Simulation summary

At the r2SCAN-D4//ωB97X-D3(BJ) level, the gas-phase DEA reaction SiH2ClI + e⁻ → SiH2I + Cl⁻ (remark: not checked against measurements) shows a thermochemical threshold energy at 0 K of 0.89 eV. According to PBE0-D3(BJ)//ωB97X-D3(BJ), the gas-phase dissociative ionization e⁻ + LaCl3(OMe2) → LaCl2(OMe2) + Cl⁺ + 2 e⁻ (remark: not checked against measurements) has a thermochemical threshold energy at 0 K of 18.45 eV. At the PBE0-D3(BJ)//ωB97X-D3(BJ) level, the gas-phase dissociative ionization e⁻ + Ru(cod)(CO)2 → Ru(CO)2 + cod⁺ + 2 e⁻ (cod: 1,5-cyclooctadiene) (remark: not checked against measurements) shows a thermochemical threshold energy at 0 K of 11.08 eV. According to B2GP-PLYP-D3(BJ)//ωB97X-D3(BJ), the gas-phase dissociative ionization e⁻ + SiMe2F(NHSiMe3) → SiMe2F⁺ + NHSiMe3 + 2 e⁻ (remark: not checked against measurements) has a thermochemical threshold energy at 0 K of 11.86 eV. At the ωB97M-V//ωB97X-D3(BJ) level, electron-impact ion-pair formation from gas-phase AlH(CF3) yielding AlH⁺ and CF3⁻ (remark: not checked against measurements) shows a thermochemical threshold energy at 0 K of 8.17 eV. At the r2SCAN-D4//ωB97X-D3(BJ) level, the gas-phase dissociative ionization e⁻ + Co(CO)(NO)(NCMe) → Co(NO)(NCMe)⁺ (rearranged) + CO + 2 e⁻ (NCMe: acetonitrile) (remark: not checked against measurements; a ground state's spin is unsure) shows a thermochemical threshold energy at 0 K of 7.90 eV. According to B2GP-PLYP-D3(BJ)//ωB97X-D3(BJ), the gas-phase dissociative ionization e⁻ + ScCl2(NEtMe) → ScCl2⁺ + NEtMe + 2 e⁻ (remark: not checked against measurements) has a thermochemical threshold energy at 0 K of 11.10 eV. According to B2GP-PLYP-D3(BJ)//ωB97X-D3(BJ), the gas-phase dissociative electron attachment e⁻ + SiMe3(NH2) → SiMe3 + NH2⁻ (remark: not checked against measurements) has a thermochemical threshold energy at 0 K of 3.94 eV. At the ωB97M-V//ωB97X-D3(BJ) level, the gas-phase ion-pair formation e⁻ + Ti(iPr)(OMe)3 → Ti(OMe)3⁺ + iPr⁻ + e⁻ (remark: not checked against measurements) shows a thermochemical threshold energy at 0 K of 9.07 eV. At the PBE0-D3(BJ)//ωB97X-D3(BJ) level, the gas-phase ion-pair formation e⁻ + MoPhCl5 → MoCl5⁻ + Ph⁺ + e⁻ (remark: not checked against measurements) shows a thermochemical threshold energy at 0 K of 4.89 eV. According to r2SCAN-D4//ωB97X-D3(BJ), H⁻ formation from gaseous SnH2I2 by electron-induced ion-pair dissociation, leaving SnHI2⁺ (remark: not checked against measurements) has a thermochemical threshold energy at 0 K of 9.74 eV. At the PBE0-D3(BJ)//ωB97X-D3(BJ) level, the gas-phase dissociative ionization e⁻ + EtC≡CEt → CH3CH2CCCH2 + CH3⁺ + 2 e⁻ (parent molecule: 3-hexyne) shows a thermochemical threshold energy at 0 K of 13.11 eV. At the PBE0-D3(BJ)//ωB97X-D3(BJ) level, gas-phase dissociative attachment (e + MnCl(CO) → CO + MnCl⁻) (remark: not checked against measurements) shows a thermochemical threshold energy at 0 K of -0.46 eV. According to ωB97M-V//ωB97X-D3(BJ), the gas-phase ion-pair formation e⁻ + IrCp(C2Me2)(CO) → IrCp(CO)⁻ + MeC≡CMe⁺ + e⁻ (C2Me2: 2-butyne) (remark: not checked against measurements) has a thermochemical threshold energy at 0 K of 10.16 eV. At the CCSD(T)//ωB97X-D3(BJ) level, As⁻ formation from gaseous As(CF3) by electron attachment with loss of neutral CF3 (remark: not checked against measurements) shows a thermochemical threshold energy at 0 K of 1.52 eV. At the B2GP-PLYP-D3(BJ)//ωB97X-D3(BJ) level, the gas-phase dissociative electron attachment e⁻ + Zr(MeCp)2Me(OMe) → Zr(MeCp)2Me + OCH3⁻ (remark: not checked against measurements) shows a thermochemical threshold energy at 0 K of 2.96 eV. According to B2GP-PLYP-D3(BJ)//ωB97X-D3(BJ), the gas-phase reaction e + IrH → H⁺ + Ir + 2e (remark: not checked against measurements; includes a large, rough spin-orbit shift) has a thermochemical threshold energy at 0 K of 16.53 eV. At the PBE0-D3(BJ)//ωB97X-D3(BJ) level, the process CaF(g) + e⁻ → Ca⁺(g) + F(g) + 2e⁻ (remark: not checked against measurements) shows a thermochemical threshold energy at 0 K of 11.53 eV. At the ωB97M-V//ωB97X-D3(BJ) level, the gas-phase dissociative electron attachment e⁻ + SiHClBr2 → SiHBr2 + Cl⁻ (remark: not checked against measurements) shows a thermochemical threshold energy at 0 K of 1.09 eV. According to PBE0-D3(BJ)//ωB97X-D3(BJ), the gas-phase dissociative electron attachment e⁻ + InMe(NHMe) → In(NHMe)⁻ + CH3 (remark: not checked against measurements) has a thermochemical threshold energy at 0 K of 0.66 eV. According to r2SCAN-D4//ωB97X-D3(BJ), the gas-phase dissociative electron attachment e⁻ + MeOH → CH2OH + H⁻ (parent molecule: methanol) (remark: not checked against measurements) has a thermochemical threshold energy at 0 K of 3.17 eV. At the CCSD(T)//ωB97X-D3(BJ) level, the gas-phase ion-pair formation e⁻ + IF4 → IF3⁺ + F⁻ + e⁻ (remark: not checked against measurements) shows a thermochemical threshold energy at 0 K of 9.58 eV. At the ωB97M-V//ωB97X-D3(BJ) level, the gas-phase dissociative ionization e⁻ + SbCl → Sb⁺ + Cl + 2 e⁻ (remark: not checked against measurements; an atom's spin-orbit lowering may be too small) shows a thermochemical threshold energy at 0 K of 11.74 eV. At the B2GP-PLYP-D3(BJ)//ωB97X-D3(BJ) level, the gas-phase ion-pair formation e⁻ + 4-MeC6H4NH2 → C7H7⁺ (SMILES Cc1cc[c]cc1) + NH2⁻ + e⁻ (parent molecule: 4-methylaniline) (remark: not checked against measurements) shows a thermochemical threshold energy at 0 K of 11.81 eV.